{"formula": "Tl2Pd5Se6", "sg": "P42/mnm", "case": "temperature: 300", "xc": "Boltzmann equation in r²SCAN", "mean relative phonon linewidth at room temperature (BTE, r2SCAN) [%]": 2.06, "fractional contribution of intermode tunnelling to κ_ph at room temperature from the phonon Boltzmann equation in r2SCAN [%]": 15.05}
{"formula": "CdTeO3", "sg": "Pbca", "xc": "HSE06 hybrid DFT", "calculated band gap [eV]": 3.54, "experimental value": "CdTeO3 (phase not stated): band gap = 3.9 eV (direct)"}